Simulation summary

crystal, symmetry, case, method, theoretical smallest direct gap [eV]
Rb2SiF6, No. 225, fixed K2SiF6 cell, GW (G₀W₀@PBE), 12.20